DFT results

Task: estimate the PET-OMat-S (machine-learned potential) result for Al4In2N5P [P3m1, #156].
Answer: mean atomic volume 14 Å3/atom

Task: estimate the GAM result for AlAuNb [P-6m2, #187].
Answer: mean atomic volume 17 Å3/atom